DFT results

formula	symmetry	case	functional	result
SrMn3S4	P2/c	-	DFT-r2SCAN	E_f -1.36 eV/atom
BiGa3O6	Pbcm, no. 57	ISPIN = 1	r2SCAN+U+rVV10	ρ 7.90 g/cc
Cu3Al	C2, no. 5	-	r2SCAN+rVV10	ρ 7.54 g/cc; cohesive energy 4.21 eV/atom; DOS(E_F) 0.28 per eV per atom
NbFeC2	R-3m, no. 166	-	DFT-r2SCAN	bulk modulus B_0 292 GPa